| Formula | Space group | Case | Functional | Remark | Result |
|---|---|---|---|---|---|
| monoclinic Na2ZnHfO4 | C2/m, No. 12 | - | PBEsol | - | G_VRH 57.31 GPa; polycrystalline Young's modulus (Hill) 146.0 GPa; ν_VRH 0.274; polycrystalline longitudinal sound velocity 5.373 km s⁻¹; isotropic aggregate VS 2.998 km s⁻¹ |
| Ruddlesden–Popper Ba3Sn2O7 | - | - | r²SCAN | - | bulk modulus 125 GPa |
| tetragonal RbLaSi2O6 | P4/mmm, No. 123 | - | PBE | doubtful | directional harmonic mean hole mass ⟨1/mh*⟩⁻¹ 0.979 m0 |
| orthorhombic Au2SiP2 | Cmcm, No. 63 | at 1.5 GPa | r²SCAN | - | average volume per atom 19.4 Å³ per atom |